We ran DFT-r2SCAN on In2Ga3As2Sb3 (space group R3m) and found that its ΔEf is -0.26 eV atom⁻¹.
When rhombohedral Pb₃ZnS₃Se (space group R3m, #160) is calculated with DFT-HSE06 (remark: without LO-TO splitting), the maximum zone-center phonon frequency (no LO-TO splitting) is 249 cm-1.
When K7TaO6 (space group R3) is calculated with DFT-r2SCAN, the volume is 17.8 Å³/atom.
We ran PET-MAD-S 1.6 (machine-learned potential) on rhombohedral Na₂CdSnCl₆ (sodium cadmium tin chloride) (space group R3, #146) and found that its softest optical mode frequency at q = 0 (negative if unstable) is 68.14 cm-1.